Formula & Symmetry & System & Theory & Result & experiment \\
\hline
Ti2AlN & P63/mmc & - & DFT-r2SCAN & imaginary part of the dielectric constant due to interband transitions at 3 eV 14; imaginary part of the dielectric constant due to interband transitions at 5 eV 15 & - \\
UTeO$_6$ & P2$_1$/c & - & DFT-r2SCAN & EFG tensor eigenvalue V$_{zz}$ for U -8.21 ×10²¹ V/m²; EFG asymmetry parameter η at the U site 0.25; EFG tensor eigenvalue V$_{zz}$ for Te 0.47 ×10²¹ V/m²; EFG asymmetry parameter η at the Te site 0.96 & - \\
BaNiGa$_4$ & Pmma & - & DFT-r2SCAN & mean imaginary dielectric constant ε₂ due to interband transitions at wavelengths of 800 to 2500 nm 30 & - \\
CaPb$_3$ & Pm$\bar{3}$m & - & DFT-r2SCAN & Ca 3d contribution to N(E$_F$) in states per eV per Ca atom 0.19; Pb 6s contribution to N(E$_F$) in states per eV per Pb atom 0.022; Pb 6p contribution to N(E$_F$) in states per eV per Pb atom 0.25 & - \\
LaNiCN & P4/nmm & - & DFT-r2SCAN & wavelength of the reflectance dip 680 nm; R$_{min}$ at the reflectivity dip 25 % & - \\
ScRuGa$_3$ & Pm$\bar{3}$m & - & DFT-r2SCAN & wavelength of the reflectance dip 400 nm; R$_{min}$ at the reflectivity dip 42 % & - \\
LiSrFeF$_6$ & P2$_1$/c & - & r2SCAN+U & elastic tensor component C$_{44}$ 32.9 GPa; elastic tensor component C$_{55}$ 39.6 GPa; elastic tensor component C$_{66}$ 30.8 GPa; elastic tensor component C$_{15}$ 13.8 GPa; elastic tensor component C$_{25}$ -11.9 GPa; elastic tensor component C$_{35}$ 0.4 GPa & - \\
La$_2$Cu$_4$GaGe$_3$ & P$\bar{4}$m2 & - & DFT-r2SCAN & average La Bader charge 1.53 e; average Cu Bader charge -0.31 e; average Ga Bader charge -0.08 e; average Ge Bader charge -0.58 e & - \\
Na2SrHgSb2 & Pmc21 & - & DFT-HSE06 & computed E$_{gap}$ 0.27 eV & - \\
NiPtGa & P6$_3$/mmc & - & DFT-r2SCAN & 4p-projected electron count per Ga site in the occupied bands 2.4; Ga 4p-band center vs. E$_F$ (occupied states) -4.41 eV & - \\
V$_6$IrPt & Pm$\bar{3}$ & - & DFT-r2SCAN & imaginary part of the dielectric constant due to interband transitions at 3 eV 17; imaginary part of the dielectric constant due to interband transitions at 5 eV 8.8 & - \\
tellurium (Te) & R$\bar{3}$m & - & r2SCAN+rVV10 & electron effective mass 0.12 m_e & Te (P3121): electron mass = 0.08 m_e (density-of-states) \\
KPbFe$_2$Cl$_8$ & P1 & - & r2SCAN+U+rVV10 & MFA critical temperature T$_c$ 69 K; Θ$_{CW}$ -65 K & - \\
Ti$_2$Sn$_3$ & Cmce & 119Sn Mössbauer spectroscopy & DFT-r2SCAN & mean IS (vs. CaSnO$_3$ or SnO$_2$) 2.10 mm/s & - \\
Ni$_7$InSb$_2$ & I4/mmm & - & DFT-r2SCAN & imaginary part of the dielectric constant due to interband transitions at 0.5 eV 66; imaginary part of the dielectric constant due to interband transitions at 0.75 eV 76; imaginary part of the dielectric constant due to interband transitions at 1 eV 55; imaginary part of the dielectric constant due to interband transitions at 1.25 eV 39; imaginary part of the dielectric constant due to interband transitions at 1.5 eV 27; imaginary part of the dielectric constant due to interband transitions at 2 eV 15 & - \\
Pt$_6$AlGe & P4/mmm & - & DFT-r2SCAN & average volume per atom 14.9 Å³/atom & - \\